DFT-r2SCAN run on LiBeN (P2_1/c), at 600 K finished: median phonon group velocity (heat-carrying modes, κ_max direction) = 4.6 km s⁻¹, median relaxation time τ of the heat carriers in the direction of maximum thermal conductivity = 1.4 ps
r2SCAN+U run on Ge2V2O7 (C2/c), at 300 K finished: lattice contribution to the thermal conductivity along a within one grain of size 100 nm = 3.4 W/(m·K), lattice thermal conductivity κL of an individual 100 nm crystallite along the b axis = 3.7 W/(m·K), lattice thermal conductivity κL of an individual 100 nm crystallite along the c axis = 3.8 W/(m·K)